{"formula": "TiO2 in the α-PbO2 structure with 2 Ti replaced by Ge in a cell of 8 formula units", "case": "one quasi-random cell, stress-free, space group Pc", "xc": "r2SCAN+rVV10", "remark": "not checked against measurements; the α-PbO2-type cell's phonons weren't tested", "shortest unit-cell edge [Å]": 4.496, "second-longest lattice constant [Å]": 4.858, "lattice constant along the longest crystallographic axis [Å]": 5.435, "V/Z [Å3]": 29.68, "maximum displacement d_max from ideal sites [Å]": 0.10}
{"formula": "α-PbO2-type TiO2 with 2 Mg and 4 Ta both substituting for Ti per 12 formula units", "case": "lowest in energy of the arrangements tried, cell shape and volume relaxed, space group P1", "xc": "r2SCAN+rVV10", "remark": "not checked against measurements; the α-PbO2-type cell's phonons weren't tested", "shortest unit-cell edge [Å]": 4.608, "second-longest lattice constant [Å]": 4.968, "lattice constant along the longest crystallographic axis [Å]": 5.585, "V/Z [Å3]": 31.97, "maximum displacement d_max from ideal sites [Å]": 0.12}
{"formula": "defect-pyrochlore-structured CaHfO3", "case": "stress-free P1 structure", "xc": "r2SCAN+rVV10", "remark": "not checked against measurements; the defect-pyrochlore cell is probably only metastable; the defect-pyrochlore cell is partly reconstructed; the defect-pyrochlore cell's phonons weren't tested", "shortest unit-cell edge [Å]": 9.411, "second-longest lattice constant [Å]": 9.615, "lattice constant along the longest crystallographic axis [Å]": 11.341, "V/Z [Å3]": 63.79, "maximum displacement d_max from ideal sites [Å]": 1.80}
{"formula": "cell of 16 TiO2 units in the α-PbO2 structure with 1 Ti exchanged for Mg and 2 O for F", "case": "lowest in energy of the arrangements tried, cell shape and volume relaxed, space group C2", "xc": "r2SCAN+rVV10", "remark": "not checked against measurements; the α-PbO2-type cell's phonons weren't tested", "shortest unit-cell edge [Å]": 4.533, "second-longest lattice constant [Å]": 4.905, "lattice constant along the longest crystallographic axis [Å]": 5.508, "V/Z [Å3]": 30.62, "maximum displacement d_max from ideal sites [Å]": 0.12}
{"formula": "α-PbO2-type TiO2 with 1 Zn and 2 Ta both substituting for Ti per 8 formula units", "case": "lowest in energy of the arrangements tried, cell shape and volume relaxed, space group C2", "xc": "r2SCAN+rVV10", "remark": "not checked against measurements; the α-PbO2-type cell's phonons weren't tested", "shortest unit-cell edge [Å]": 4.601, "second-longest lattice constant [Å]": 4.943, "lattice constant along the longest crystallographic axis [Å]": 5.573, "V/Z [Å3]": 31.68, "maximum displacement d_max from ideal sites [Å]": 0.12}
{"formula": "anatase TiO2 with 4 Ce for Ti in 8 formula units", "case": "one quasi-random cell, stress-free, space group P21", "xc": "r2SCAN+rVV10", "remark": "not checked against measurements; the anatase cell is probably only metastable; the anatase cell is partly reconstructed", "shortest unit-cell edge [Å]": 4.156, "second-longest lattice constant [Å]": 4.156, "lattice constant along the longest crystallographic axis [Å]": 9.796, "V/Z [Å3]": 42.05, "maximum displacement d_max from ideal sites [Å]": 0.79}
{"formula": "α-PbO2-type GeO2", "case": "stress-free, space group Pbcn", "xc": "r2SCAN+rVV10", "remark": "not checked against measurements; the α-PbO2-type cell's phonons weren't tested", "shortest unit-cell edge [Å]": 4.304, "second-longest lattice constant [Å]": 4.772, "lattice constant along the longest crystallographic axis [Å]": 5.323, "V/Z [Å3]": 27.33, "maximum displacement d_max from ideal sites [Å]": 0.07}
{"formula": "4H polytype of BaZrO3", "case": "space group P31c, zero stress", "xc": "r2SCAN+rVV10", "remark": "not checked against measurements; the 4H hexagonal cell's phonons weren't tested", "shortest unit-cell edge [Å]": 6.027, "second-longest lattice constant [Å]": 6.027, "lattice constant along the longest crystallographic axis [Å]": 10.131, "V/Z [Å3]": 79.67, "maximum displacement d_max from ideal sites [Å]": 0.55}